| crystal | space group | case | theory | remark | result |
|---|---|---|---|---|---|
| hexagonal Hf3Sb2S3 (10-11) surface | P-62m | 10.0 Å film | PBE | doubtful: it includes the strain energy of another functional's geometry | surface energy 0.44 J/m² |
| triclinic Au6CdZrSe4S2 | P1 | - | PBEsol | - | volume 23.5 Å³ per atom |
| monoclinic ordered Al0.5Ga0.5As | Cm | - | HSE06@PBE | - | calculated band gap 1.71 eV |
| Hf6Ta2TeSSe14 | - | neutral Hf monovacancy (V_Hf) (site 3 of 4) in a sheet, 24-atom cell | PBE | - | work function 5.72 eV |
| tetragonal RbNaClI (110) surface | P4mm | 12.9 Å film | PBEsol | - | electron affinity 1.93 eV |
| Zr2V2S3Se5 | - | 2D sheet | PET-OMat-S (machine-learned potential) | - | formation energy -1.06 eV per atom |
| monoclinic InSn (010) surface | C2/m | 10.2 Å film | PBEsol | - | surface energy 0.49 J/m² |
| hexagonal ordered Hf0.2Zr0.8 | P-6m2 | Y atom occupying a Hf lattice site (Y_Hf), 16.7% Y | PBEsol | - | density of states within about 0.4 eV of the Fermi level 1.096 states/eV per atom |